Simulation summary

crystal	space group	system	theory	remark	result
AgZnSiTe₃	No. 14	-	r²SCAN with the gap of HSE06, with independent particles	-	n_max at 1550 nm 2.97
CoPtP₄	No. 14	-	r²SCAN	-	V/N 14.4 Å3/atom
GaAlO₃	No. 161	temperature: 300	r²SCAN	-	r2SCAN Boltzmann-transport lattice thermal conductivity κl along the best-conducting direction at 300 K 19.10 W m-1 K-1; directionally averaged lattice thermal conductivity κl at 300 K for a monoisotopic composition (Peierls–Boltzmann equation, r2SCAN) 17.29 W m-1 K-1; τ_4ph⁻¹/τ_tot⁻¹ for heat-carrying modes (r2SCAN-BTE, T = 300 K) 3.0 %; phonon MFP at 50% of cumulative κL at 300 K from the Boltzmann transport equation with r2SCAN 83.4 nm; a-axis lattice thermal conductivity at 300 K (r2SCAN, phonon BTE) 16.19 W m-1 K-1; r2SCAN lattice thermal conductivity κL in the b direction at 300 K from the phonon Boltzmann equation 16.19 W m-1 K-1
Ca₆FeN₅	No. 5	-	Boltzmann equation in r²SCAN	without scattering by spins	ratio of κL in the most conductive direction to that in the least conductive at 300 K (Boltzmann transport, r²SCAN) 1.60; lowest directional κL at 300 K (r2SCAN, phonon BTE) 1.94 W m-1 K-1; BTE-calculated mean phonon thermal conductivity κph at 300 K using the r²SCAN functional 2.62 W m-1 K-1
LiNbRhGa	No. 216	-	r²SCAN	-	magnetic moment 0.00 Bohr magnetons per atom
BaSr₂PbTe₄	No. 25	-	r²SCAN+rVV10	-	density 5.63 g cm⁻³; cohesion energy 4.05 eV/atom
Be₂SiAs₂Te	No. 119	-	r²SCAN+rVV10	-	modulus of rigidity (G) 56 GPa; elastic modulus (E) 136 GPa
LaSiSb	No. 63	(1 3 1)-oriented surface	r²SCAN	-	work function 3.61 eV